Simulation summary

* LiGaTe2 (P-42c, No. 112): HSE06 computed lowest direct bandgap 1.69 eV; vs measured: LiGaTe2 (chalcopyrite, I-42d): band gap 2.31 eV
* MnSnO4 (P2/c, No. 13): PBE+U average volume per atom 10.9 Å^3/atom
* KLuTa2O7 (I-4m2, No. 119): r2SCAN crystallographic density Dx 7.69 g/cm3, energy above the convex hull of competing phases 61 meV atom⁻¹, cohesive energy 6.92 eV per atom
* CaO6 (Fddd, No. 70): r2SCAN average volume per atom 15.3 Å^3/atom
* MgNiGa (Imma): r2SCAN heat of formation -0.37 eV per atom
* Y5Sc2B13 (Pm): PBE crystallographic density Dx 4.60 g/cm3, energy above the convex hull of competing phases 90 meV atom⁻¹, cohesive energy 6.07 eV per atom, D(EF) 0.41 per eV per atom
* LuAuSn (F-43m, No. 216): HSE06 computed electronic band gap 0.12 eV
* RbFeF3 (C2/m): r2SCAN maximum on-site magnetic moment 3.45 μB, spontaneous magnetization 0.31 T, magnetic energy difference ΔE = E_other − EFM (lowest-energy other order) -27 meV per magnetic atom; vs measured: RbFeF3 (Pm-3m): ordered moment 4.6 μB (for Fe); RbFeF3 (phase not stated): saturation moment per atom 0.103 μB (1.46 K, weak spontaneous moment)
* MnBeSi (Imm2, No. 44), no spin: r2SCAN bulk modulus 204 GPa
* MnTcO3 (R3c): r2SCAN+U+rVV10 fit to orders, Monte Carlo Néel temperature from energy mapping 462 K
* CoZnGa2 (P42nm, No. 102): PBE average volume per atom 15.9 Å^3/atom
* zircon-type ScPO4 (I41/amd, No. 141): HSE06 magnetization M 0.00 μB per atom
* Y4BiO4Cl (C2/m, No. 12): HSE06 computed electronic band gap 0.28 eV
* RbAu (Pnma): HSE06 computed electronic band gap 0.82 eV
* TlPaS3 (Pnma, No. 62): r2SCAN+rVV10 heat of formation -1.39 eV per atom
* Li2Cr2Si2O11 (P1, No. 1), compare: mixture: RPBE against the same mixture RPBE reaction energy for formation from the competing phases 13 meV atom⁻¹